{"compound": "LiTiSi2O6", "space_group": "C2/c", "method": "r²SCAN", "compression modulus [GPa]": 120}
{"compound": "LuRh3B", "space_group": "Pm-3m", "method": "r²SCAN", "compression modulus [GPa]": 203}
{"compound": "InYO3", "space_group": "Pnma", "method": "r²SCAN", "compression modulus [GPa]": 165}
{"compound": "La3AlSn3", "space_group": "Cmcm", "method": "r²SCAN", "compression modulus [GPa]": 54}
{"compound": "jadeite (AlNaSi2O6)", "space_group": "C2/c", "method": "r²SCAN+rVV10", "compression modulus [GPa]": 142, "observed": "bulk modulus = 141.7 GPa (clinopyroxene, 300 K, isothermal)"}
{"compound": "TiCu16Sr7O24", "space_group": "C2", "method": "r²SCAN+U", "compression modulus [GPa]": 98}
{"compound": "Si2Te", "space_group": "Cmcm", "method": "r²SCAN+U+rVV10", "compression modulus [GPa]": 38}
{"compound": "ordered Sc1.5Al0.5N", "space_group": "P63/mmc", "method": "r²SCAN+rVV10", "compression modulus [GPa]": 136}
{"compound": "DyIr2Si2", "space_group": "P4/nmm", "method": "r²SCAN", "compression modulus [GPa]": 196}
{"compound": "ZrHf15C8N8", "space_group": "P1", "method": "r²SCAN", "compression modulus [GPa]": 263}
{"compound": "Nb6GeSb", "space_group": "Pm-3", "method": "r²SCAN", "compression modulus [GPa]": 182}
{"compound": "NiLaAs", "space_group": "P63/mmc", "method": "r²SCAN", "compression modulus [GPa]": 102}